Simulation summary

LDA run on F6TiZn (#225) finished: calculated widest band gap in the vicinity of the Fermi level = 4.303 eV, calculated occupied-unoccupied gap = 4.303 eV
EV93 run on Mg3SSe2 (#71), (100) slab, 5.7 Å film finished: electron affinity = 3.6 eV